First-principles data

crystal; symmetry; case; functional; remark; result
amorphous SiO2 surface bearing 4.1 OH per square nanometre; -; etch step (*O)2Si(OH)2 + HF(g) → (*O)2SiF(OH) + H2O(g) (HF replacing OH), at a site where one Si atom starts bonded to O at 1.60, O at 1.63, O at 1.64, O at 1.64 Å, 1.45 nm² cell; RPBE//r²SCAN+rVV10; "not checked against measurements; one patch of a glass that a learned potential made; one site of one small amorphous model; the surface is metastable, as it has a lower form"; E_ads before reaction (negative = bound) -0.47 eV
otherwise unpassivated GaAs(110) surface; -; reaction H* + H* → H2(g) (recombinative desorption) at two bonded surface atoms (Al-H and As-H), 1.35 nm² cell; HSE06-D3(BJ)//r²SCAN+rVV10; "r2SCAN+rVV10 missed its lab check on barriers; a higher saddle may lie on the way"; "activation energy 1.31 eV; ΔE‡_rev (adsorbed products) 1.10 eV"
GaN; -; Mn_Ga–H_i complex, charge 0, spin 5/2, about C3v symmetry, nucleus: Ga with 4 N at 1.93 to 2.00 Å, 2.73 Å from the atom with the most spin, mean of 3 alike; HSE; the isotropic part lacks core polarization; "smallest-magnitude principal value of the ⁶⁹Ga hyperfine tensor 0.30 MHz; ⁶⁹Ga principal hyperfine coupling constant (second largest in magnitude) 1.17 MHz; ⁶⁹Ga principal hyperfine coupling constant (largest in magnitude) 2.57 MHz"
monoclinic HfO2; -; Ta_Hf–N_i complex, charge -3, spin 1/2, about C1 symmetry, nucleus: O with 1 Ta at 2.00 Å and 2 Hf at 2.03 Å, 2.0 Å from the atom with the most spin; r²SCAN on HSE06 geometries; -; "¹⁷O quadrupole coupling constant 2.07 MHz; spin density integrated over the atom's Voronoi cell 0.035 electrons"
wurtzite AlN; P63mc; Ca on Al's site next to Sc on Al's site, charge 0, spin 1/2, about C1 symmetry, nucleus: Sc with 5 N at 2.01 to 2.88 Å, part of the defect, 4.0 Å from the atom with the most spin; PBEsol on HSE06 geometries; transition-metal guests' couplings missed their lab check; "isotropic component of the ⁴⁵Sc hyperfine interaction -0.46 MHz; axial anisotropic part b of the scandium-45 hyperfine tensor (A∥ = a + 2b) 0.04 MHz"
amorphous In-Ga-Zn oxide (In:Ga:Zn = 2:1:1); -; "O atom (of a hydroxyl; neighbours Ga at 1.94 Å (which has 4 O), Zn at 2.19 Å (5 O), Zn at 2.31 Å (4 O); H at 0.973 Å; 0.97 Å from the defect) at interstitial H (charge +1; as a hydroxyl; nearest metals Zn at 2.4 Å, Ga at 2.5 Å, In at 2.7 Å, Zn at 2.8 Å and Ga at 3.1 Å), 1 eV broadening, energy scale calibrated to ZnO's measured peak"; LAK with a full core hole on r²SCAN geometries; "not checked against measurements; a learned potential made the glass"; peak photoabsorption cross section in the single-peaked O K-edge spectrum 1.95 Mb
clean Ru(0001) surface; -; band of the O-C stretch of CH3 bonded to O (one mode per cell) at the reacting site before the step OMe* → H2C=O* + H* (earlier: OMe is adsorbed alone), 1.0 nm² cell; GGA-PBEsol; not checked against measurements; out-of-plane IR intensity per cell 45 km/mol
the reaction Mo((CH3)3CN)2(N(CH3)2)2* → Mo((CH3)3CN)(N(CH3)2)2* + (CH3)3CN* on Mo(321) precovered with 9.0 NH per nm²; -; 1.67 nm² cell; harmonic transition-state theory on optB88-vdW//rev-vdW-DF2; "the same calculation in rev-vdW-DF2 missed its lab check on clean surfaces' barriers; the barrier may be far too high, as the path may not begin at the reactant's lowest pose; the layer rearranges into a higher form than its reference, and a lower one may exist; the search may have missed a lower arrangement of the layer; DFT didn't follow the whole path; may be too fast, as any rise to the separated fragments isn't counted"; log10 of the reactive sticking probability at 300 °C, assuming no blocking by the layer -12.4
Au; Fm-3m; Mg migration by the vacancy mechanism, path: the lowest for long-range travel, on Au's site, paired with a vacancy of Au; GGA-PBEsol; "a rival form or path lies close; this method missed its lab check"; "minimum eigenvalue of ΔP_ij = P_ij(saddle) − ⟨P_ij(ground state)⟩, averaged over orientations, P being the elastic dipole tensor (positive for expansion) 1.2 eV; intermediate principal value of the saddle-point elastic dipole tensor relative to the orientation-averaged ground state (positive = expansive) 2.1 eV; largest principal value of the saddle-point elastic dipole tensor relative to the orientationally averaged ground-state dipole tensor (positive for lattice expansion) 7.4 eV"
clean TiN(100) slab; -; "surface N atom (bonded to 5 Ti, and to B of the adsorbate; 0.1 Å below the adsorbate-free surface's top heavy atom) beside the adsorbed product of the step BH3 → BH2* + H*, coverage 0.86 per nm²"; RPBE ΔSCF on r²SCAN+rVV10 geometries; "its lab check passed, but had no case like this; the product may have lower forms"; "BE(N 1s) relative to the Fermi edge with single-line experimental calibration 397.79 eV; nitrogen 1s core-electron binding energy shift (ΔCEBE) from the same level in the substrate 0.57 eV"
cubic BN (F-43m) containing 5.3×10²¹ cm⁻³ substitutional Si on B sites (6.25% site fraction); -; periodic array of neutral dopants, at the undoped r2SCAN lattice, no spin-orbit coupling; r²SCAN; the same calculation in HSE06 missed its lab check; "computed energy gap change of the dopant-free host with an equal number of excess electrons in a homogeneous neutralizing background -0.047 eV; electron effective mass from the plasma frequency (undoped host in jellium, same n) 0.478 m₀; unscreened plasma frequency of the undoped host with the same number of electrons in a jellium background 3.91 eV"
isolated Bi adatom on Cl-terminated Si(100)-(2×1) (one Cl per dimer atom); -; -; transition-state theory on HSE06//r²SCAN+rVV10 with r²SCAN+rVV10's prefactor; "the same calculation in r2SCAN+rVV10 missed its lab check on barriers; the adatom is metastable, as it's lower once it enters or rearranges the surface; the prefactor is assumed, and may be tenfold off; only a scale, as the barrier is under 3 kT"; "k_hop,2 per path, second-easiest direction (T = 25 °C) 3.2e+11 s⁻¹; k_hop,2 per path, second-easiest direction (T = 100 °C) 3.3e+11 s⁻¹; k_hop,2 per path, second-easiest direction (T = 250 °C) 3.4e+11 s⁻¹; k_hop,2 per path, second-easiest direction (T = 400 °C) 3.4e+11 s⁻¹"